{"formula": "a free-standing (110) film of 8 cation layers cut from monoclinic (P21/c) Hf0.5Zr0.5O2", "case": "Hf and Zr in alternate planes, at +3% biaxial strain, bare", "xc": "one-shot HSE06 on r2SCAN+rVV10 orbitals and geometries", "remark": "not checked against measurements", "surface energy (mean of both faces, relative to the equally strained crystal) [J/m^2]": 1.4, "ΔE vs. unstrained bulk m-phase (P21/c) [meV per cation]": 489.6, "excess energy of the equally strained parent bulk over the zero-strain bulk monoclinic polymorph (P21/c) [meV per cation]": 59.9}
{"formula": "a free-standing (110) film of 5 cation layers cut from monoclinic (P21/c) ZrO2", "case": "bare", "xc": "r2SCAN on r2SCAN+rVV10 geometries", "remark": "not checked against measurements", "surface energy (mean of both faces) [J/m^2]": 1.7, "energy difference E − Em (m: bulk monoclinic P21/c phase) [meV per cation]": 812.9, "absolute vacuum-level difference between the two surfaces [eV]": 0.03}
{"formula": "freestanding (111)-oriented film of cubic HfO₂ (P-43m, 5 cation layers thick)", "case": "at -3% biaxial strain, bare, held to its symmetry", "xc": "PBEsol on r2SCAN+rVV10 geometries", "remark": "not checked against measurements; keeps its phase only while its symmetry is held", "surface energy (mean of both faces, relative to the equally strained crystal) [J/m^2]": 0.9, "ΔE vs. unstrained bulk m-phase (P21/c) [meV per cation]": 437.1, "ΔE_vac (P+ surface minus P− surface) [eV]": -0.53}